DFT results

When B20 cobalt monosilicide is calculated with DFT-r2SCAN, the mean E<sub>vac</sub> for a set of vacancies is 1.28 eV.

When orthorhombic GdHg<sub>5</sub> in #65 is calculated with DFT-r2SCAN, the mean E<sub>vac</sub> for a set of vacancies is 0.44 eV.